DFT results

| Crystal | Symmetry | System | Functional | Electron affinity (semilocal DFT) [eV] | E_vac − E_VBM (semilocal DFT) [eV] |
|---|---|---|---|---|---|
| Sn₂RaO₅ | P2₁/c, #14 | (010) surface | r2SCAN meta-GGA | 2.05 | 5.07 |